Simulation summary

According to r²SCAN on HSE06 geometries, Ga on Al's site next to a vacancy of N in wurtzite AlN (P63mc) (charge -2, spin 1/2, about Cs symmetry, nucleus: N with 4 Al at 1.86 to 1.94 Å, 3.55 Å from the atom with the most spin, mean of 2 alike) (remark: in a test radical the isotropic part was over 25% off the all-electron value) has an isotropic ¹⁴N hyperfine coupling a of 28.0 MHz and an axial ¹⁴N hyperfine coupling b (A∥ = a + 2b) of 2.39 MHz.
At the HSE06 hybrid DFT level, a Rh substitutional on Ga in wurtzite GaN (P6<sub>3</sub>mc, hexagonal) (charge 0, spin 1, about C3v symmetry, nucleus: N with 3 Ga at 1.96 Å and 1 Rh at 1.99 Å, 1.99 Å from the atom with the most spin) shows an isotropic ¹⁴N hyperfine coupling a of -1.26 MHz, an axial ¹⁴N hyperfine coupling b (A∥ = a + 2b) of -1.40 MHz, a quadrupole coupling eQVzz/h of ¹⁴N of 2.30 MHz, a field-gradient asymmetry η of 0.00, a net spin on the atom (in its Voronoi cell) of 0.004 electrons and a net s spin on the atom (in its PAW sphere) of -0.001 electrons.
At the HSE06 hybrid DFT level, the C-C pair (C<sub>B</sub>–C<sub>B</sub>) in c-BN (charge +1, spin 1/2, about Cs symmetry, nucleus: N with 1 C at 1.45 Å and 3 B at 1.57 to 1.60 Å, 1.45 Å from the atom with the most spin) shows an isotropic ¹⁴N hyperfine coupling a of -5.91 MHz, an axial ¹⁴N hyperfine coupling b (A∥ = a + 2b) of 1.30 MHz, a quadrupole coupling eQVzz/h of ¹⁴N of 2.41 MHz, a field-gradient asymmetry η of 0.10, a net spin on the atom (in its Voronoi cell) of 0.009 electrons and a net s spin on the atom (in its PAW sphere) of -0.002 electrons.